Computed values

Within r²SCAN, Pb4SnS5 (110) (space group I4/m) (6.6 Å film) is found to have a surface energy per unit area of 0.31 J m⁻².
Al3As2Sb (100) (space group Pmn21) (12.4 Å film) was studied in sX-LDA (remark: doubtful: it includes the strain energy of another functional's geometry), where its surface energy per unit area equals 0.83 J m⁻².
The (10-10) surface of In2AlAs3 (space group P-3m1) (6.8 Å film) was studied in MACE-MPA-0 (machine-learned potential), where its surface energy per unit area equals 0.25 J m⁻².
Ta4ZnGaC2 (11-20) (space group P-6m2) (6.2 Å film) was studied in r²SCAN+SOC (remark: doubtful: it includes the strain energy of another functional's geometry), where its surface energy per unit area equals 2.71 J m⁻².